Simulation summary

With SCAN+rVV10, we obtain for As₂Np (P4/nmm) a net spin moment of 1.0 μB/atom.

Calculations on vanadium replacing Mn in Ga₅Mn₂ (P4/mbm) (1 in 12) with DFT-r2SCAN yield an electronic density of states near the Fermi level (within about 0.4 eV) of 0.364 states/eV per atom, a spin polarisation in the vicinity of the Fermi level of 5.76 %, a net spin magnetisation per cell of 28.67 Bohr magnetons and a highest spin magnetic moment among all atomic sites of 3.102 Bohr magnetons.

Calculations on a neutral Mg interstitial in SrMg4In8 (C2/m) (26-atom cell) with DFT-r2SCAN yield an electronic density of states near the Fermi level (within about 0.4 eV) of 0.405 states/eV per atom.

Calculations on P replacing Sb in SbTi₃ (Pm-3n) (1 in 8) with PET-MAD-S 1.6 (machine-learned potential) yield an energy of substitution of -0.8 eV.

With DFT-r2SCAN, we obtain for Hf2WTiO8 (Cmm2) (remark: doubtful) an electronic density of states near the Fermi level (within about 0.4 eV) of 0.225 states/eV per atom and a spin polarisation in the vicinity of the Fermi level of 93.43 %.

With DFT-PBEsol, we obtain for the (100) surface of Be2Zn3SSe4 (I-4m2) (7.6 Å film) a calculated VBM–CBM gap of 2.2 eV.

Calculations on O replacing N (next to 1 Cr, 1 Ti and 4 W) in Cr₂N₂TiW (P4mm) (1 in 8) with DFT-HSE06 yield an energy of substitution of -0.6 eV.

Calculations on a neutral Rb-on-Cs antisite in Bi₂CsMg₂Rb (P4mm) (48-atom cell) with DFT-r2SCAN yield an avg. 1NN radial relaxation around the defect (+ outward, − inward) of -0.016 Å and a largest displacement of a host atom of 0.045 Å.

Calculations on Mo₅Nb₂TaW (Cm) with DFT-HSE06 (remark: doubtful: it includes the strain energy of another functional's geometry) yield an energy relative to the composition-weighted average of Nb₂TaW₆ and Nb₂TaMo₆ in their C2/m forms of -6.161 meV atom⁻¹.

With DFT-PBEsol, we obtain for the (100) facet of Ag₃AsS₄ (I-42m) (11.3 Å film) a specific surface energy of 0.4 J/m2.

With rVV10, we obtain for a 2D slab of NiC₄N₂H₈O₄ (C2/m) (2 layers) an electron affinity χ of 3.9 eV.

With DFT-r2SCAN, we obtain for HfZrS (Imm2) a volumetric mass density of 8.422 g/cm3, a nearest-neighbor distance averaged over all atoms of 2.630 Å, a lattice parameter along the a axis of 3.407 Å, a cell parameter along the b axis of 23.63 Å, a cell length c of 5.912 Å and a mean interatomic distance between hafnium and its 3 nearest neighbouring atoms of 2.630 Å.

With TM, we obtain for the (010) facet of IrNiY₂ (Amm2) (11.6 Å film) a vacuum work function of 3.5 eV.

With rVV10, we obtain for a neutral S vacancy (next to 1 Nb and 2 Zr) in Zr3NbS8 (R-3m) (24-atom cell) (remark: doubtful: the cell, or its vacuum, may be too small for this result) an electronic density of states near the Fermi level (within about 0.4 eV) of 0.441 states/eV per atom.

Calculations on Ge replacing Si in O₃SiSr (Pna2₁) (1 in 8) with DFT-PBEsol yield a calculated widest gap in the density of states around E_F of 4.299 eV and a calculated energy gap between occupied and unoccupied states of 4.299 eV.

With DFT-r2SCAN, we obtain for As substituting for Mo in MoP2 (Cmc21) (8.33% As) an electronic density of states near the Fermi level (within about 0.4 eV) of 0.194 states/eV per atom.